Calculated properties

PET-OMAD-S (machine-learned potential) run on Ba4AuPTeS (space group Pm) finished: bulk modulus K = 33 GPa
PET-OMat-S (machine-learned potential) run on Co3CuAl2 (space group No. 156) finished: bulk modulus K = 141 GPa
SevenNet-l3i5 (machine-learned potential) run on LaRu2NiGa4 (space group R-3m) finished: bulk modulus K = 123 GPa
PET-OMat-S (machine-learned potential) run on HfNbAg (space group No. 129) finished: bulk modulus K = 124 GPa